Simulation summary

r2SCAN meta-GGA predicts that alpha-SnCN2H5I3 (space group Amm2, No. 38) (uniaxial [010] strain of +3%, laterally clamped) has a hole eff. mass (directional harmonic avg.) of 0.122 mₑ, a strain-induced change in total energy of -0.026 meV atom⁻¹ and a stress along the uniaxial loading direction (positive for tension) of 0.089 GPa.